Crystal; System; Theory; Remark; ns(defect) − ns(no defect) within the same atom's sphere
amorphous InGaZnO₄ quenched at 270 K/ps; "In atom (with a share of the trapped electrons; neighbours O at 2.12, 2.19, 2.27, 2.34 and 2.37 Å; nearest metal Ga at 2.76 Å; 2.04 Å from the defect) at an O vacancy (charge 0; the missing O was bonded to 2 In and 1 Ga; nearest metals Ga at 1.1 Å, In at 2.0 Å, In at 3.0 Å, Zn at 3.2 Å and In at 3.6 Å)"; DFT-r2SCAN; "a learned potential made the glass; includes a lasting rearrangement of the glass"; 0.08